Computed values

DFT-PBEsol run on Al4Nb2Lu in I4/mmm finished: elastic constant C33 = 202.0 GPa, elastic constant C44 = 82.65 GPa, Hill-averaged Poisson ratio = 0.231, vL (polycrystal) = 6.046 km s⁻¹, transverse wave speed cT in a polycrystalline solid = 3.578 km s⁻¹, ΘD (elastic) = 451.5 K